Calculated properties

Formula; Method; Remark; Result; measured
cubic HfRu(110)/monoclinic tantalum pentoxide (110) contact; r2SCAN+rVV10 with HSE06 band edges; this method failed a lab check: a barrier's change between two metals on one substrate; "electron barrier 0.652 eV; hole barrier 4.03 eV"; -
trigonal Ni₂In₃(10-10)/tetragonal bismuth oxychloride (001) contact; r2SCAN+rVV10 with HSE06 band edges; this method failed a lab check: a barrier's change between two metals on one substrate; "electron barrier -0.330 eV; hole barrier 3.69 eV"; -
Pnnm PtGe2(110) on P4/ncc Sr3SiO5(100); r2SCAN+rVV10 with HSE06 band edges; this method failed a lab check: a barrier's change between two metals on one substrate; "electron barrier 2.96 eV; hole barrier 2.65 eV"; -
I4/mmm HfH2(101) on Pca21 ZrO2(100); r2SCAN+rVV10 with HSE06 band edges; this method failed a lab check: a barrier's change between two metals on one substrate; "electron barrier 1.20 eV; hole barrier 4.30 eV"; -
P63/mmc MnAs(10-10) on P-4m2 AlInP2(001) [zincblende (100)]; r2SCAN+rVV10 with HSE06 band edges; this method failed a lab check: a barrier's change between two metals on one substrate; "electron barrier 1.19 eV; hole barrier 0.997 eV"; -
fcc aluminum(110)/cubic zinc selenide (110) contact; r2SCAN+rVV10 with HSE06 band edges; this method failed a lab check: a barrier's change between two metals on one substrate; "electron barrier 0.859 eV; hole barrier 1.48 eV"; Al on ZnSe: Schottky barrier for electrons 0.75 eV (300 K, n-type, highest reported value), Schottky barrier for holes 1.94 eV (interface Fermi level above valence band maximum)
bcc vanadium(100)/hexagonal aluminum nitride (10-10) contact; r2SCAN+rVV10 with HSE06 band edges; this method failed a lab check: a barrier's change between two metals on one substrate; "electron barrier 1.73 eV; hole barrier 3.91 eV"; -
ML hafnium disulfide on a Nb₂CS₂ electrode; r2SCAN+rVV10 with HSE06 band edges; this method failed a lab check: a barrier's change between two contacts, against spectra; "electron barrier 0.786 eV; hole barrier 1.27 eV"; -
fcc platinum(110)/cubic magnesium aluminate (110) contact; r2SCAN+rVV10 with HSE06 band edges; this method failed a lab check: a barrier's change between two metals on one substrate; "electron barrier 4.21 eV; hole barrier 3.06 eV"; -
interface between bismuth(0001) and lanthanum scandate (100); r2SCAN+rVV10 with HSE06 band edges; -; electron barrier 2.95 eV; -
fcc aluminum(110)/tetragonal calcium molybdate (112) contact; r2SCAN+rVV10 with HSE06 band edges; this method failed a lab check: a barrier's change between two metals on one substrate; "electron barrier 0.403 eV; hole barrier 4.42 eV"; -
hexagonal Ru₇B₃(11-20)/orthorhombic LiC(101) contact; r2SCAN+rVV10 with HSE06 band edges; this method failed a lab check: a barrier's change between two metals on one substrate; "electron barrier 1.14 eV; hole barrier 3.51 eV"; -
a-Al₀.₇Mg₀.₃O₀.₉₈N₀.₂₅–gallium nitride interface; r2SCAN with hybrid band edges; "a learned potential made the glass; this method failed a lab check: barrier for electrons"; electron barrier 1.61 eV; -
hexagonal tungsten mononitride (10-12)/chalcopyrite CuBS₂(110) contact; r2SCAN+rVV10 with HSE06 band edges; this method failed a lab check: a barrier's change between two metals on one substrate; "electron barrier 1.24 eV; hole barrier 1.50 eV"; -
Pb on InAlAs2(001); r2SCAN with HSE06 band edges; "this method failed a lab check: a barrier's change between two contacts on one III–V crystal; this method failed a lab check: a barrier's change between two nitrides or other such compounds on Si or Ge"; "electron barrier 0.695 eV; hole barrier 0.665 eV"; -
cubic niobium monoxide (110)/tetragonal silver indium sulfide (101) contact; r2SCAN+rVV10 with HSE06 band edges; this method failed a lab check: a barrier's change between two metals on one substrate; "electron barrier 0.366 eV; hole barrier 1.09 eV"; -
Fm-3m Cu(111) on Pnnm In4Te3(010); r2SCAN+rVV10 with HSE06 band edges; this method failed a lab check: a barrier's change between two metals on one substrate; "electron barrier 0.130 eV; hole barrier 0.336 eV"; -
α-Ga(111)/cubic indium arsenide (110) contact; r2SCAN+rVV10 with HSE06 band edges; this method failed a lab check: a barrier's change between two metals on one substrate; "electron barrier -0.185 eV; hole barrier 0.476 eV"; -
cubic lanthanum monotelluride (100)/hexagonal BaAgP(10-10) contact; r2SCAN+rVV10 with HSE06 band edges; this method failed a lab check: a barrier's change between two metals on one substrate; "electron barrier 0.406 eV; hole barrier 0.329 eV"; -
cubic Sr₃SnO(100)/orthorhombic germanium selenide (001) contact; r2SCAN+rVV10 with HSE06 band edges; this method failed a lab check: a barrier's change between two metals on one substrate; "electron barrier 1.11 eV; hole barrier 0.219 eV"; -
monoclinic CuAl(001)/stannite Cu₂CdGeTe₄(001) contact; r2SCAN+rVV10 with HSE06 band edges; this method failed a lab check: a barrier's change between two metals on one substrate; "electron barrier 0.329 eV; hole barrier 0.197 eV"; -
hexagonal rhenium(10-10)/tetragonal bismuth oxyselenide (112) contact; r2SCAN+rVV10 with HSE06 band edges; this method failed a lab check: a barrier's change between two metals on one substrate; "electron barrier -0.494 eV; hole barrier 1.44 eV"; -
interface between platinum(111) and lithium phosphate (110); r2SCAN+rVV10 with HSE06 band edges; -; electron barrier 5.23 eV; -
Fm-3m Ag(100) on P42/mnm MgSb2O6(100); r2SCAN+rVV10 with HSE06 band edges; this method failed a lab check: a barrier's change between two metals on one substrate; "electron barrier 0.258 eV; hole barrier 3.01 eV"; -
Pm-3m NiAl(110) on P63cm YInO3(11-20); r2SCAN+rVV10 with HSE06 band edges; this method failed a lab check: a barrier's change between two metals on one substrate; "electron barrier 0.00341 eV; hole barrier 3.57 eV"; -
tetragonal Ta₃B₂(110)/cubic calcium oxide (100) contact; r2SCAN+rVV10 with HSE06 band edges; this method failed a lab check: a barrier's change between two metals on one substrate; "electron barrier 1.28 eV; hole barrier 4.03 eV"; -
Lu on AlGaSb2(001); r2SCAN with HSE06 band edges; "this method failed a lab check: a barrier's change between two contacts on one III–V crystal; this method failed a lab check: a barrier's change between two nitrides or other such compounds on Si or Ge"; "electron barrier 0.176 eV; hole barrier 0.672 eV"; -
fcc rhodium(111)/hexagonal tungsten disulfide (0001) contact; r2SCAN+rVV10 with HSE06 band edges; this method failed a lab check: a barrier's change between two metals on one substrate; "electron barrier 0.747 eV; hole barrier 0.757 eV"; -
Rh(001) on LaScO3(010) (orthorhombic perovskite structure); r2SCAN+rVV10 with HSE06 band edges; -; electron barrier 3.16 eV; -
cubic hafnium dodecaboride (110)/orthorhombic disilicon dinitride oxide (110) contact; r2SCAN+rVV10 with HSE06 band edges; this method failed a lab check: a barrier's change between two metals on one substrate; "electron barrier 3.56 eV; hole barrier 3.09 eV"; -
ML molybdenum disulfide on a titanium nitride (110) electrode; r2SCAN+rVV10 with HSE06 band edges; this method failed a lab check: a barrier's change between two contacts, against spectra; "electron barrier 0.335 eV; hole barrier 1.74 eV"; -
ML hafnium diselenide on a zirconium silicon selenide electrode; r2SCAN+rVV10 with HSE06 band edges; this method failed a lab check: a barrier's change between two contacts, against spectra; "electron barrier 0.303 eV; hole barrier 0.833 eV"; -